Simulation summary

## Fe4AlGe (C2/m)
r2SCAN results
mean Bader charge (Fe): -0.18 e
mean Bader charge (Al): 1.47 e
mean Bader charge (Ge): -0.74 e

## MnAlGe (Cm)
r2SCAN results
mean Bader charge (Mn): -0.14 e
mean Bader charge (Al): 1.16 e
mean Bader charge (Ge): -1.01 e

## SrPd2SnSb (P4/nmm)
r2SCAN results
mean Bader charge (Sr): 1.43 e
mean Bader charge (Pd): -0.75 e
mean Bader charge (Sn): 0.20 e
mean Bader charge (Sb): -0.12 e

## Be2SnSiAs4 (I-4)
r2SCAN results
mean Bader charge (Be): 1.57 e
mean Bader charge (Sn): 0.81 e
mean Bader charge (Si): 1.22 e
mean Bader charge (As): -1.29 e

## rubidium aluminum tungstate (P-3m1)
r2SCAN results
mean Bader charge (Rb): 0.90 e
mean Bader charge (Al): 2.62 e
mean Bader charge (W): 2.98 e
mean Bader charge (O): -1.18 e

## Y2PdPt5 (Pbam)
r2SCAN results
mean Bader charge (Y): 1.79 e
mean Bader charge (Pd): -0.34 e
mean Bader charge (Pt): -0.65 e

## ZrSe2S (P21/m)
r2SCAN+rVV10 results
mean Bader charge (Zr): 2.01 e
mean Bader charge (Se): -0.67 e
mean Bader charge (S): -0.66 e

## Cs3SnF7 (P4/mbm)
r2SCAN results
mean Bader charge (Cs): 0.93 e
mean Bader charge (Sn): 2.81 e
mean Bader charge (F): -0.80 e

## CsKEu2I6 (Amm2)
r2SCAN+rVV10 results
mean Bader charge (Cs): 0.85 e
mean Bader charge (K): 0.88 e
mean Bader charge (Eu): 1.46 e
mean Bader charge (I): -0.78 e

## Ca2Pd2Sn (Fdd2)
r2SCAN results
mean Bader charge (Ca): 1.39 e
mean Bader charge (Pd): -1.13 e
mean Bader charge (Sn): -0.52 e

## glaserite tripotassium sodium disulfate
r2SCAN results
mean Bader charge (K): 0.88 e
mean Bader charge (Na): 0.91 e
mean Bader charge (S): 4.06 e
mean Bader charge (O): -1.46 e

## Rb4IrO6 (R-3c)
r2SCAN results
mean Bader charge (Rb): 0.86 e
mean Bader charge (Ir): 2.50 e
mean Bader charge (O): -0.99 e

## YbRe2 (P63/mmc)
r2SCAN results
mean Bader charge (Yb): 1.38 e
mean Bader charge (Re): -0.69 e

## Rb2MnNp2S6 (C2/m)
r2SCAN+rVV10 results
mean Bader charge (Rb): 0.82 e
mean Bader charge (Mn): 1.29 e
mean Bader charge (Np): 2.05 e
mean Bader charge (S): -1.17 e

## Cu6Zn5 (Immm)
r2SCAN results
mean Bader charge (Cu): -0.12 e
mean Bader charge (Zn): 0.15 e

## La4Ga3 (R-3m)
r2SCAN results
mean Bader charge (La): 1.09 e
mean Bader charge (Ga): -1.46 e

## RbGeI3 (Pm-3m)
r2SCAN+rVV10 results
mean Bader charge (Rb): 0.88 e
mean Bader charge (Ge): 0.73 e
mean Bader charge (I): -0.54 e

## ZrNi4Cd (F-43m)
r2SCAN results
mean Bader charge (Zr): 1.63 e
mean Bader charge (Ni): -0.43 e
mean Bader charge (Cd): 0.08 e

## Y8P4S3 (C2/m)
r2SCAN results
mean Bader charge (Y): 1.64 e
mean Bader charge (P): -2.04 e
mean Bader charge (S): -1.65 e

## C11H21AuCl4N2 (Cmc21)
r2SCAN+rVV10 results
mean Bader charge (N): -1.31 e
mean Bader charge (H): 0.05 e
mean Bader charge (Au): 0.81 e
mean Bader charge (C): 0.23 e
mean Bader charge (Cl): -0.42 e

## RbGeCl3 (P21/m)
r2SCAN+rVV10 results
mean Bader charge (Rb): 0.87 e
mean Bader charge (Ge): 1.10 e
mean Bader charge (Cl): -0.66 e

## Sc2Ag3Zn4 (P-3m1)
r2SCAN results
mean Bader charge (Sc): 1.50 e
mean Bader charge (Ag): -0.63 e
mean Bader charge (Zn): -0.28 e

## Li3PaSn2Te6 (C2/m)
r2SCAN+rVV10 results
mean Bader charge (Li): 0.90 e
mean Bader charge (Pa): 1.89 e
mean Bader charge (Sn): 0.76 e
mean Bader charge (Te): -1.02 e

## Ag3As2Se4 (C2/c)
r2SCAN results
mean Bader charge (Ag): 0.37 e
mean Bader charge (As): 0.35 e
mean Bader charge (Se): -0.46 e